Simulation summary

1. interstitial F at the coincidence interface of Pnma NiSi(010) with two sheets of graphene, 1.13 nm² per solute atom, 4:21 coincidence of surface unit cells, 12.6° in-plane rotation, strain in graphene of 2.4% and 1%: r2SCAN+rVV10 (remark: not checked against measurements; an idealized interface, with no sites tried inside the graphene) segregation energy from an interstitial site in bulk NiSi (negative if bound) (most stable site) -4.91 eV
2. interstitial C at the coincidence interface of Pnma NiSi(010) with Ta-terminated WC-type TaN(0001), most stable interstitial site, one solute atom per 1.42 nm², matched at 5:19 surface cells, rotated by 7.4°, TaN strained by 3.5% and -3%: r2SCAN meta-GGA (remark: not checked against measurements; an idealized interface, with no sites tried inside the TaN) segregation energy from an interstitial site in bulk NiSi (negative if bound) -2.39 eV